DFT results

## Al₂H₃O₇V [C2/m]
DFT-r2SCAN results
electron effective mass at 28° from the normal to the ab plane: 9.9 m0
effective electron mass in the b direction: 13 m0
conduction-band effective mass at 11° from [101̄]: 18 m0